Calculations on the reaction O-SiH2Me* + H2O → O-SiHMe(OH)* + H2 (co-reactant's ligand exchange; following O-H* + SiH3Me → O-SiH2Me* + H2; the grafted Si is bonded to one O of the surface) on α-cristobalite SiO2(101) with a single-silanol density of 4.9 nm⁻² (1.63 nm² cell) with r²SCAN+rVV10 (remark: this method missed its lab check on barriers) yield an activation energy Ea measured from the adsorbed state of 1.25 eV, a transition state energy ETS referenced to the non-interacting reactants of 0.54 eV and a reverse barrier height measured from the adsorbed product state of 2.07 eV. With harmonic transition-state theory on RPBE//rev-vdW-DF2, we obtain for Al(C2H5)2(acac)* → Al(C2H5)2* + acac* over the Al-terminated NiAl(100) slab (acac: acetylacetonate) (remark: only an estimate, as no saddle converged) a lg(k_fwd/s⁻¹) at 200 °C of 7.1, a lg(k_fwd/s⁻¹) at 300 °C of 8.3, a lg(k_fwd/s⁻¹) at 400 °C of 9.2, a log₁₀(k_−1/s⁻¹), reverse step, per site with θ = 1 for each reacting adsorbate, T = 300 °C of 8.0 and a log10 of the reaction probability per incident gas molecule at 300 °C of -2.4. Calculations on the aqueous cleavage of the Ge-O bond of GeH(SiH3)2-OH (a cluster model of SiGe) by HF with H3O⁺ (3 further explicit waters, etchant at 1 mol/L, its parts already together, associative path) with PBE0-D3(BJ)/SMD//B3LYP-D4 (remark: this method missed its lab check) yield a Gibbs free energy difference ΔG at 25 °C of transition state 1 (Ge-F formation accompanied by H transfer) with respect to the sum of the isolated reactants of 16.7 kJ/mol, a Gibbs energy of the addition intermediate at 25 °C measured from the isolated reactants of 10.4 kJ/mol and a relative free energy of the product complex (PC) at 25 °C, with the sum of the isolated reactants set to zero of 6.8 kJ/mol. Calculations on gaseous BCl2I (name: dichloroiodoborane) with binary-encounter-Bethe (BEB) theory on G0W0 levels//ωB97X-D3(BJ) (remark: not checked against measurements) yield a total electron ionization cross section at 100 eV of 12.7 Å², a total electron ionization cross section at 200 eV of 9.56 Å², a total electron ionization cross section at 500 eV of 5.36 Å² and a total electron ionization cross section at 1000 eV of 3.19 Å². Calculations on one H2O molecule in amorphous GeSe (at one cell's bottleneck, centred 2.62 Å from the nearest atom of the undisturbed glass, closest contact H to Se 2.33 Å) with r²SCAN+rVV10 (remark: a learned potential made the glass) yield a hop length d over the migration barrier of 3.7 Å, a greatest start-to-end displacement of an atom of the glass matrix in the activated hop of 0.5 Å, an activation energy for that single hop out of the shallower well (coarser computational settings) of 0.30 eV and an Em of that single hop from its lower-energy site (coarser settings) of 0.43 eV. With r²SCAN+rVV10, we obtain for isolated Na adatom on an h-BN monolayer a nearest-neighbor N distance at the lowest-energy site of 3.83 Å, a had at the global-minimum site (zero at the clean surface's outermost atom) of 3.54 Å, a q_Bader at the most stable adsorption site of 0.11 e and a magnitude of the adatom's Hirshfeld magnetic moment (spin only) at the lowest-energy site of 0.82 μ_B. Calculations on a C atom (bonded to H and C, and to 3 Mo of the surface; one of 2 alike) of intact adsorbed C2H2 on bare Mo(110) surface (coverage 0.89 per nm²) with RPBE ΔSCF on r²SCAN+rVV10 geometries yield a C 1s binding energy (referenced to the Fermi level, calibrated to one measured line) of 283.62 eV. Calculations on a Be_i-Zn_Ga pair in wurtzite gallium mononitride (charge +1, atom: Zn with 4 N at 1.91 to 2.16 Å and 1 Be at 2.23 Å, part of the defect) with r2SCAN yield a QTAIM atomic charge of Zn in the ground state of 1.05 e. With PBE0-D3(BJ) on r²SCAN+rVV10 geometries, we obtain for one NO molecule in porous organosilicate glass (SiCOH) with two methyl groups to three Si (modelled as Si27C18O45H54) (at one cell's lowest site, centred 2.43 Å from the nearest atom of the undisturbed glass, closest contact O to H 2.72 Å) (remark: not checked against measurements; the glass is a bond-switching model; the search can miss sites where the gas takes an electron or reacts) a solution energy E_sol (gas-phase reference, negative = bound) of -0.18 eV. With RPBE + harmonic transition-state theory, we obtain for diffusion of interstitial He in Co (cobalt metal) (space group Fm-3m) (ferromagnetic, under 1 bar of He, as if the solution stayed dilute and no compound formed) (remark: not checked against measurements) a log10 permeability in atoms/(m·s) at 100 °C of -48.8, a log10 permeability in atoms/(m·s) at 400 °C of -19.6 and a log10 permeability in atoms/(m·s) at 800 °C of -6.0. Calculations on Mg on Ge's site in Ge4SeS3 (space group P-1) (an ordered alloy, on the 2i site with 3 S neighbours at a mean 2.44 Å) with HSE06 yield a closest magnesium–sulfur distance, charge state 0 of 2.45 Å and a magnitude of the Mg displacement from its lattice site for defect charge 0 of 0.47 Å. Calculations on a Zr_Sc-Mg_Sc pair in bixbyite scandium sesquioxide (in its lowest form at each charge) with HSE06 (remark: the pair may not be bound; not checked against measurements) yield a charge-state -2 relaxation volume, Fermi level pinned to the valence band edge of 5.7 Å^3, a relaxation volume in charge state -2 with the Fermi level at the conduction band minimum of 3.1 Å^3, a minimum dE_f/dε over defect orientations for biaxial tensile strain in the (001) plane, q = -2, EF at the VBM of -76 meV/%, an upper bound over defect orientations of the formation energy change per unit tensile biaxial strain in the (001) plane, charge -2, Fermi level at VBM of -70 meV/%, a dE_f/dε for uniaxial stress ∥ [110] (ε > 0 in tension, q = -2, EF = E_VBM, min. over orientations) of -45 meV/% and a strain coefficient of the formation energy (tension positive) for uniaxial loading along [110] with free lateral relaxation, most positive over orientations, charge -2, Fermi level at EV of -9 meV/%.